Computed values

BiITe/PtTeS van der Waals heterostructure | r²SCAN+rVV10 with HSE06 band edges (remark: this method failed a lab check: barrier for holes) | Ev(bottom layer) - Ev(top layer): -0.465 eV
hexagonal GaN(10-10) covered by monoclinic LiTa3O8(010) | r²SCAN+rVV10 | ideal work of separation: 2.11 J m⁻² | smallest cross-interface atomic separation: 1.91 Å | interfacial dipole: 0.247 eV
P4/nmm ThOTe(001) on Cmce Ba5Sb4(100) | r²SCAN+rVV10 | ideal work of separation: 0.483 J m⁻² | smallest cross-interface atomic separation: 2.72 Å | interfacial dipole: 0.523 eV
rhombohedral Ag3AsS3(11-20) covered by cubic Co(111) | r²SCAN+rVV10 | smallest cross-interface atomic separation: 2.23 Å | interfacial dipole: 0.648 eV